Simulation summary

1. V (space group Im-3m, No. 229), (112) coherent twin boundary, laterally shifted from the ideal geometry, 3% out-of-plane compression, constant-stress work term included: PBEsol on r2SCAN geometries (remark: not checked against measurements) fault energy per unit area 255 mJ/m²
2. InAs (space group F-43m, No. 216), intrinsic stacking fault (ISF) on (111), ε_⊥ = −3% (tension positive), energies as enthalpies at the resulting constant normal stress: LDA on r2SCAN geometries (remark: not checked against measurements) fault energy per unit area 43.7 mJ/m²
3. BN (space group F-43m), intrinsic stacking fault on (111), under 3% tensile strain along the plane's normal, counting the work against that constant stress: LDA on r2SCAN geometries (remark: not checked against measurements) fault energy per unit area 91.8 mJ/m²
4. Al (space group Fm-3m, No. 225), twinned slab bounded by two (111) twin boundaries three interplanar spacings apart, both boundaries taken together: DFT (r2SCAN) (remark: not checked against measurements) fault energy per unit area 138 mJ/m², unrelaxed fault energy 141 mJ/m²
5. ZnS (space group P63mc, No. 186), four-layer cubic inclusion on (0001), both boundaries taken together: DFT (r2SCAN) (remark: not checked against measurements) fault energy per unit area -26.0 mJ/m², unrelaxed fault energy -25.2 mJ/m²
6. GaAs (space group F-43m), coherent twin boundary on (111), a rotation twin: LDA on r2SCAN geometries (remark: not checked against measurements) fault energy per unit area 23.7 mJ/m²
7. AlFe (space group Pm-3m, No. 221), APB on (110), R = 1/2[1-11]: PBEsol on r2SCAN geometries (remark: the same calculation in r2SCAN missed its lab check) fault energy per unit area 254 mJ/m²
8. GaN (space group P63mc, No. 186), deformation-type intrinsic stacking fault (I2) on (0001), n-type, carrier concentration 2×10²⁰ cm⁻³: PBEsol on r2SCAN geometries (remark: not checked against measurements) fault energy per unit area 39.5 mJ/m²
9. TiPt3 (space group Pm-3m, No. 221), APB on (001), R = 1/2[110]: DFT (r2SCAN) (remark: this method missed its lab check) fault energy per unit area -24.1 mJ/m²
10. Pt (space group Fm-3m, No. 225), (111) coherent twin boundary: DFT (r2SCAN) (remark: not checked against measurements) fault energy per unit area 163 mJ/m², unrelaxed fault energy 173 mJ/m²
11. Si (space group Fd-3m, No. 227), (111) coherent twin boundary, ε_⊥ = −3% (tension positive), energies as enthalpies at the resulting constant normal stress: HSE06 on r2SCAN geometries (remark: not checked against measurements) fault energy per unit area 31.6 mJ/m²
12. GaSb (space group F-43m, No. 216), intrinsic stacking fault (ISF) on (111), n-type, carrier concentration 2×10²⁰ cm⁻³: HSE06 on r2SCAN geometries (remark: not checked against measurements) fault energy per unit area 44.0 mJ/m²
13. the I2 stacking fault on (0001) in a random wurtzite Ga0.75In0.25N alloy, without segregation: HSE06 on r2SCAN geometries (remark: the same calculation in r2SCAN missed its lab check) fault energy 75.6 mJ/m²
14. Ni3Ga (space group Pm-3m), coherent twin boundary on (111): DFT (r2SCAN) (remark: not checked against measurements) fault energy per unit area 30.8 mJ/m²
15. InSb (space group F-43m), antiphase boundary on (110), after sliding sideways from the ideal structure, under 2% tensile biaxial strain in the plane: HSE06 on r2SCAN geometries (remark: not checked against measurements; the cell has little or no gap) fault energy per unit area 210 mJ/m²
16. CdS (space group F-43m, No. 216), extrinsic SF on (111): DFT (r2SCAN) (remark: not checked against measurements) fault energy per unit area -11.6 mJ/m², unrelaxed fault energy -11.5 mJ/m²
17. InP (space group F-43m), coherent twin boundary on (111), a rotation twin, under 2% compressive biaxial strain in the plane: HSE06 on r2SCAN geometries (remark: not checked against measurements) fault energy per unit area 4.9 mJ/m²
18. Ti (space group P63/mmc), coherent twin boundary on (10-11): LDA on r2SCAN geometries (remark: not checked against measurements) fault energy per unit area 110 mJ/m²
19. BeSe (space group F-43m, No. 216), shifted (110) APB, with an in-plane translation away from the ideal structure: DFT (r2SCAN) (remark: not checked against measurements) fault energy per unit area 643 mJ/m²
20. Pd (space group Fm-3m), inclusion of four hexagonally stacked layers on (111), both faces together: DFT (r2SCAN) (remark: not checked against measurements) fault energy per unit area 338 mJ/m², unrelaxed fault energy 354 mJ/m²
21. BAs (space group F-43m, No. 216), APB on (110), hole-doped to 2×10²⁰ free carriers/cm³, after lateral sliding from ideal registry: PBEsol on r2SCAN geometries (remark: not checked against measurements) fault energy per unit area 281 mJ/m²
22. AlAs (space group F-43m, No. 216), APB on (112), laterally translated relative to the ideal structure, mean value for the two inequivalent boundaries: DFT (r2SCAN) (remark: not checked against measurements; the two boundaries charge each other, so it depends on their spacing) fault energy per unit area 1252 mJ/m²
23. AlRu (space group Pm-3m, No. 221), APB on (112), R = 1/2[11-1], after in-plane sliding away from the ideal structure: PBEsol on r2SCAN geometries (remark: the same calculation in r2SCAN missed its lab check) fault energy per unit area 925 mJ/m²
24. Re (space group P63/mmc, No. 194), intrinsic I_1 fault on the (0001) plane, ε_⊥ = −3% (tension positive), energies as enthalpies at the resulting constant normal stress: LDA on r2SCAN geometries (remark: not checked against measurements) fault energy per unit area 65.6 mJ/m²